Simulation summary

r2SCAN run on CdZnTe2 (P-4m2), -1.2% biaxial strain in the (110) plane finished: CBM effective mass = 0.10 m0